With r²SCAN+rVV10, we obtain for defect chalcopyrite cadmium selenogallate an elongation of the equilibrium crystal habit of 1.07, an ECS flatness of 1, a dominant facet family's share of the equilibrium crystal shape (ECS) area of 38 %, an area-weighted mean surface energy from the Wulff construction of 0.62 J m-2, a formation energy ΔE_f for a 5 nm crystallite of -0.609 eV atom⁻¹ and a sphericity Ψ of the equilibrium particle shape of 0.95. With hybrid DFT (HSE06), we obtain for orthorhombic Hg2ZnS3 (space group Cmc2_1, orthorhombic) a calculated min. direct gap of 1.29 eV and a calculated E_gap with SO coupling of 1.29 eV. Calculations on tetragonal SrIr4Ge6 (space group I-42m, tetragonal) with DFT (r2SCAN) yield a crystallographic density D_x of 10.76 g/cm^3, a signed distance to the hull of all other phases (positive above) of 9 meV atom⁻¹, an E_coh of 5.33 eV atom⁻¹ and a D(E_F) of 0.16 per eV per atom. With DFT (r2SCAN), we obtain for GdMnTeO6 (space group C2/c) a magnetic moment of 0.0 Bohr magnetons per atom.